When Fe4Co (110) (I4/m) (film 8.9 angstroms in thickness) is calculated with PBEsol, the E_vac − EF is 4.15 eV. We ran PBE on W5Re2 (C2/m) and found that its average DOS within approximately ±0.2 eV of the Fermi level is 0.727 states/eV per atom.